DFT results

Task: estimate the r2SCANh result for Na₄TeO₅ (space group P1̄).
Answer: calculated band gap 3.91 eV

Task: estimate the HSE06 result for NiRb₂O₂ (space group I4/mmm).
Answer: calculated band gap 4.09 eV

Q: What does r2SCAN give for WIn₈Cd₇Cs₈F₄₈ (space group Cm)?
A: The calculated band gap is 0.00 eV.

Task: estimate the HSEsol result for ZrSrSe₃ (space group Pnma).
Answer: calculated band gap 0.62 eV